With ωB97M-V//ωB97X-D3(BJ), we obtain for gaseous CuF2 (name: copper difluoride) a weight of Cu-centered 3d orbitals in the relaxed anion's excess-electron orbital of 67 %, a weight of Cu-centered 4s orbitals in the relaxed anion's excess-electron orbital of 24 %, a weight of F-centered 2p orbitals in the relaxed anion's excess-electron orbital of 7 % and an excess-electron orbital RMS radius (optimised anion) of 1.1 Å.

With ωB97M-V//ωB97X-D3(BJ), we obtain for gaseous CuClBr (name: bromochlorocopper) a weight of Cu-centered 3d orbitals in the relaxed anion's excess-electron orbital of 60 %, a weight of Br-centered 4p orbitals in the relaxed anion's excess-electron orbital of 24 %, a weight of Cl-centered 3p orbitals in the relaxed anion's excess-electron orbital of 16 % and an excess-electron orbital RMS radius (optimised anion) of 1.7 Å.